copper iron zirconium sulfide (Cu6Fe2ZrS8) [P-4m2, No. 115] was studied in DFT-PBEsol (remark: not the ground state), where its spin polarisation near the Fermi level equals 22.28 % and its largest spin moment on one atom equals 2.174 μB.
Ba2 Cu1 Fe1 O3 S1 [P4/nmm, No. 129] (cell parameters taken from Sr2CuFeO3S) was studied in DFT-PBEsol, where its mean distance to the nearest neighbour equals 2.182 Å and its mean distance from the Ba site to its first shell of neighbours equals 2.671 Å.